Calculated properties

1. rhombohedral SrTc2O8 (R-3), at 300 K: r2SCAN meta-GGA a-axis κph within one 100 nm crystallite 1.4 W/m·K, lattice thermal conductivity along the b axis within a single 100 nm grain 1.4 W/m·K, c-axis lattice thermal conductivity of a single 100 nm grain 1.2 W/m·K
2. RbLi2Ga2(BO3)3 (P2/c), at 600 K: r2SCAN meta-GGA a-axis κph within one 100 nm crystallite 1.3 W/m·K, lattice thermal conductivity along the b axis within a single 100 nm grain 1.5 W/m·K, c-axis lattice thermal conductivity of a single 100 nm grain 1.1 W/m·K
3. AgCuMgF6 (P-31c), at 300 K: r2SCAN meta-GGA a-axis κph within one 100 nm crystallite 2.6 W/m·K, lattice thermal conductivity along the b axis within a single 100 nm grain 2.6 W/m·K, c-axis lattice thermal conductivity of a single 100 nm grain 1.4 W/m·K
4. rhombohedral La2MgMnO6 (R-3), at 600 K: r²SCAN+U a-axis κph within one 100 nm crystallite 1.6 W/m·K, lattice thermal conductivity along the b axis within a single 100 nm grain 1.6 W/m·K, c-axis lattice thermal conductivity of a single 100 nm grain 1.8 W/m·K
5. tetragonal potassium tetraoxorhenate(VII) (I4_1/a), at 300 K: r2SCAN meta-GGA a-axis κph within one 100 nm crystallite 0.88 W/m·K, lattice thermal conductivity along the b axis within a single 100 nm grain 0.88 W/m·K
6. orthorhombic magnesium hydroxide fluoride (Pnma), at 300 K: r2SCAN meta-GGA a-axis κph within one 100 nm crystallite 7.2 W/m·K, lattice thermal conductivity along the b axis within a single 100 nm grain 16 W/m·K, c-axis lattice thermal conductivity of a single 100 nm grain 5.4 W/m·K
7. hexagonal scandium(III) selenite (P6_3/m), at 300 K: r2SCAN meta-GGA a-axis κph within one 100 nm crystallite 0.78 W/m·K, lattice thermal conductivity along the b axis within a single 100 nm grain 0.78 W/m·K, c-axis lattice thermal conductivity of a single 100 nm grain 2.7 W/m·K
8. orthorhombic dithorium oxide phosphate (Cmce), at 300 K: r2SCAN meta-GGA a-axis κph within one 100 nm crystallite 2.9 W/m·K, lattice thermal conductivity along the b axis within a single 100 nm grain 1.9 W/m·K, c-axis lattice thermal conductivity of a single 100 nm grain 1.8 W/m·K